Computed values

r2SCAN gives MgMn3Ni4 (P4/mmm) a density of 6.92 g/cm³, an energy above competing phases of 6 meV/atom, a cohesive energy of 4.00 eV/atom and a states at Fermi level of 0.26 per eV per atom.
r2SCAN predicts that LiMn2Ga (P4/mmm) has a density of 5.36 g/cm³, a cohesive energy of 2.83 eV/atom and a states at Fermi level of 0.539 per eV per atom.
r2SCAN gives BiPO4 (C2/c) a density of 7.13 g/cm³, an energy above competing phases of 44 meV/atom and a cohesive energy of 4.88 eV/atom. Experimentally, BiPO4 (P21/m) has a density of 6.323 g/cm³.
r2SCAN predicts that Ni2Cu3 (R-3m) has a density of 9.27 g/cm³, an energy above competing phases of 25 meV/atom, a cohesive energy of 4.17 eV/atom and a states at Fermi level of 0.85 per eV per atom.